Compound, Space group, Case, Theory, Remark, Direction-averaged hole mass m_h (harmonic mean) [mₑ]
ordered CuIn0.5Al0.5S1.5Te0.25Se0.25, P1, at 1.5 gigapascals, r2SCAN, -, 0.482
CdSc4Sb4Se, R3m, -, mBEEF, -, 1.815
Ca6Si2NF, Fm-3m, -, LAK, -, 0.135
C7H9NO2Se, P1, -, rVV10, doubtful, 3.776